{"compound": "Bi3Ni4AsP4", "space_group": "P1, triclinic", "method": "DFT (PBEsol)", "mass density [g/cm^3]": 8.693, "mean distance to the closest neighbouring atom [Å]": 2.350, "a [Å]": 5.812, "lattice parameter b [Å]": 5.880, "c [Å]": 5.935, "As–neighbour distance averaged over the 4 closest atoms [Å]": 2.505}
{"compound": "Sc2InAlO6", "space_group": "Cm", "method": "MACE-MPA-0 (machine-learned potential)", "ΔHf [eV/atom]": -2.97}
{"compound": "GeAlAsSe", "space_group": "P4/mmm, tetragonal", "system": "neutral arsenic on the selenium site, supercell size: 32 atoms, reference: pure elements", "method": "PET-OMAD-S (machine-learned potential)", "E_f [eV]": 0.63}
{"compound": "SbAlSe3", "space_group": "P3m1, trigonal", "system": "neutral vacancy on the selenium sublattice (next to 3 Sb), 35-site supercell", "method": "PBE+D3(BJ)", "computed maximum gap around the Fermi energy [eV]": 0.367, "computed E_LUMO − E_HOMO [eV]": 0.367}
{"compound": "CoFe", "space_group": "R-3m", "system": "(10-10) surface, 3.6 Å film", "method": "DFT (PBE)", "electron work function [eV]": 3.49}
{"compound": "MoWTe2S2", "system": "two-dimensional (2D) nanosheet", "method": "DFT (PBEsol)", "mean distance to the closest neighbouring atom [Å]": 2.518, "thickness t measured between outermost atomic centres [Å]": 3.454, "a [Å]": 3.167, "lattice parameter b [Å]": 6.214, "Te–neighbour distance averaged over the 3 closest atoms [Å]": 2.857, "S–neighbour distance averaged over the 3 closest atoms [Å]": 2.368}
{"compound": "Ga2InAs3", "space_group": "Cm, monoclinic", "method": "DFT (PBE)", "computed E_LUMO − E_HOMO [eV]": 0.000}
{"compound": "Ga4Al2P3As3", "space_group": "Cm, monoclinic", "method": "r²SCANh", "computed bandgap energy [eV]": 2.02}
{"compound": "MnP-type platinum monosilicide(100)", "system": "thickness t = 8.4 Å", "method": "PET-OMAD-S (machine-learned potential)", "surface energy σ [J/m²]": 1.65}
{"compound": "Li2HOI", "space_group": "Pnma", "system": "(001) surface, 9.7 Å film", "method": "PBE+D4", "remark": "doubtful: it includes the strain energy of another functional's geometry", "surface energy σ [J/m²]": 0.28}
{"compound": "Bi2Sb2S3Te2Se", "space_group": "Cm", "system": "sheet, 1 layer", "method": "revPBE+D3(BJ)", "remark": "doubtful", "CBM depth below vacuum [eV]": 4.15}
{"compound": "Ru2WTi(110)", "space_group": "P4/mmm, tetragonal", "system": "thickness t = 6.3 Å", "method": "DFT (r2SCAN)", "remark": "doubtful: it includes the strain energy of another functional's geometry", "surface energy σ [J/m²]": 2.61}